First-principles data

When a surface Si atom (bonded to H and 2 Si, and to Cl of the adsorbate; level with the adsorbate-free surface's top heavy atom) beside reacted InCl3 (inserted into a surface Si-Si bond) on hydrogen-passivated Si(100)-2×1 surface with a single H on every dimer atom (coverage 0.85 × 10¹⁴ cm⁻²) is calculated with HSE06 ΔSCF on r2SCAN+rVV10 geometries (remark: its lab check passed, but had no case like this; other products may be lower), the Si 2p3/2 binding energy (referenced to the vacuum level of the adsorbate-free surface, calibrated to one measured line) is 105.24 eV and the XPS chemical shift of Si 2p3/2 from the substrate component is 1.33 eV.
We ran HSE06 ΔSCF on r2SCAN+rVV10 geometries on a Si atom (in a molecule with no bond to the surface; bonded to 3 O and C) of intact adsorbed Si(nPr)(OMe)3 on am-SiO2 with a surface OH concentration of 4.1 per nm² (coverage 0.69 × 10¹⁴ cm⁻²) (remark: its lab check passed, but had no case like this; one small patch, and a learned potential made the glass; the surface is metastable, as it has a lower form) and found that its Si 2p3/2 binding energy (referenced to the vacuum level of the adsorbate-free surface, calibrated to one measured line) is 107.50 eV and its XPS chemical shift of Si 2p3/2 from the substrate component is -1.42 eV.
When a surface Si atom (bonded to 3 N, and to Br of the adsorbate; 1.3 Å below the adsorbate-free surface's top heavy atom) beside reacted HfBr4 (split into Br3Hf (on N) and Br (on Si)) on amorphous Si3N4 slab terminated by NH2 (4.3 nm⁻²) and NH (4.3 nm⁻²) (coverage 0.86 × 10¹⁴ cm⁻²) is calculated with HSE06 ΔSCF on r2SCAN+rVV10 geometries (remark: its lab check passed, but had no case like this; one small patch, and a learned potential made the glass; the surface is metastable, as it has a lower form; other products may be lower), the Si 2p3/2 binding energy (referenced to the vacuum level of the adsorbate-free surface, calibrated to one measured line) is 105.86 eV and the XPS chemical shift of Si 2p3/2 from the substrate component is 0.59 eV.